Computed values

R-3 In6WO12(0001) on P63/mmc MoTe2(0001) / r2SCAN+rVV10 with HSE06 band edges / ΔEv (In6WO12 relative to MoTe2): -2.53 eV / ΔEc (In6WO12 relative to MoTe2): -0.0180 eV
trigonal Sr2CaO3 (space group #164) / r2SCAN / calculated bandgap energy: 3.9 eV
hexagonal Re(0001)/cubic BaS(100) interface, coincidence cell 2 / r2SCAN+rVV10 (remark: this method failed a lab check: work of separation) / work of separation per unit area: 1.23 J m-2
tetragonal CaO2(001)/orthorhombic SrZnO2(101) interface / r2SCAN+rVV10 / work of separation per unit area: 1.07 J m-2 / shortest interfacial contact distance: 2.10 angstrom / interfacial dipole energy: 1.35 eV
I4/m Ba2CaWO6(001) on Fd-3m Ge(110), fit 4 / r2SCAN+rVV10 / work of separation per unit area: 1.04 J m-2 / shortest interfacial contact distance: 1.87 angstrom / interfacial dipole energy: -3.02 eV
1L-PtSSe/1L-MoTeS / r2SCAN+rVV10 with HSE06 band edges / ΔEc (PtSSe relative to MoTeS): 0.750 eV
cubic TiRu(100)/orthorhombic Ba2PdF6(100) interface / r2SCAN+rVV10 (remark: this method failed a lab check: work of separation) / work of separation per unit area: 1.57 J m-2
tetragonal LaCuOSe(100) grown on orthorhombic Sr2In2O5(100) / r2SCAN+rVV10 with HSE06 band edges / ΔEv (LaCuOSe relative to Sr2In2O5): 2.03 eV / ΔEc (LaCuOSe relative to Sr2In2O5): 2.36 eV
1L-SnSb2Te4/1L-WS2 / r2SCAN+rVV10 with HSE06 band edges / ΔEc (SnSb2Te4 relative to WS2): -0.650 eV
rhombohedral LaCuO2(01-12)/cubic CaSe(100) interface / r2SCAN+rVV10 / work of separation per unit area: 0.728 J m-2 / shortest interfacial contact distance: 2.30 angstrom / interfacial dipole energy: -0.453 eV
SnSe(100) (Pnma) grown on rhombohedral CaGa2As2(11-20), coincidence cell 3 / r2SCAN+rVV10 with HSE06 band edges / ΔEv (SnSe relative to CaGa2As2): -1.59 eV / ΔEc (SnSe relative to CaGa2As2): -1.01 eV
hexagonal LaCu2(10-11)/tetragonal W2B(001) interface / r2SCAN+rVV10 / work of separation per unit area: 3.33 J m-2 / shortest interfacial contact distance: 2.56 angstrom / contact potential difference: -2.03 eV
fergusonite PrNbO4(010)/cubic Si(110) interface, coincidence cell 2 / r2SCAN+rVV10 / work of separation per unit area: 0.973 J m-2 / shortest interfacial contact distance: 1.73 angstrom / interfacial dipole energy: -1.34 eV
P6/mmm TaB2(10-12) on Pn-3m Ag2O(110) / r2SCAN+rVV10 / shortest interfacial contact distance: 1.82 angstrom / interfacial dipole energy: -0.616 eV
tetragonal La8GeP5 (space group #82) / r2SCAN / formation energy from the elements: -1.4 eV/atom
Zr2CdIn3 (space group Cmmm) / r2SCAN / net magnetic moment μ: 0.0 μB per atom